Compound & Symmetry & Case & Method & Theoretical energy band gap [eV] & experimental value \\
\hline
molybdenum mononitride (MoN) & P6$_3$/mmc & (0001)-plane biaxial strain: +0.8% & PBEsol & 0.00 & unstrained MoN (phase not stated): band gap 0 eV (a metal, no gap) \\